Task: estimate the HISS result for TiPd2In (Fm-3m).
Answer: bulk elastic modulus 163 GPa

Task: estimate the DFT-PBEsol result for Li3Ti3Ir3SnSi2 (Imm2).
Answer: bulk elastic modulus 173 GPa